Formula; Symmetry; Case; Method; DOS near E_F (about ±0.4 eV) [states/eV per atom]
antiperovskite InNSc3; Pm-3m; Pd-for-In substitution (Pd_In), 25% Pd substitution; r2SCAN-L; 0.516
C2N2NbTa3; P-6m2; neutral antisite Ta on the Nb sublattice (Ta_Nb), supercell size: 32 atoms; DFT-r2SCAN; 0.491